We ran RPBE//r2SCAN+rVV10 on the reaction In(CH3)3(g) → In(CH3)2* + CH3* (dissociative adsorption; In(CH3)2 goes to the N atom and CH3 to the Al atom) at two top atoms that face each other across a trough (bare Al and bare N) on AlN(101̄0) surface without adsorbates (1.23 nm² simulation cell) (remark: not checked against measurements) and found that its adsorption energy before reaction (negative if bound) is -0.79 eV and its reaction energy (from the separated reactants to the product) is -1.01 eV.